DFT results

monoclinic gallium aluminum arsenide GaAl5As6 (space group Pm) by GGA-PBEsol -> formation enthalpy -0.41 eV/atom